Q: What does PBEsol ΔSCF on r2SCAN+rVV10 geometries give for a Si atom (in Cl5Si2; bonded to 2 Cl and Si, and to Si of the surface) of the adsorbed product of the step Si-H* + Si2Cl6 → Si-Si(SiCl3)Cl2* + HCl (SiCl3 = trichlorosilyl) on Si(100)-(2×1), with one H on each dimer atom (coverage 0.85 per nm²) (remark: its lab check passed, but had no case like this; the product may have lower forms)?
A: The EB(Si 2p3/2) (adsorbate-free surface E_vac = 0, calibrated to one experimental line) is 106.21 eV and the Si 2p3/2 CLS relative to the substrate component is 2.22 eV.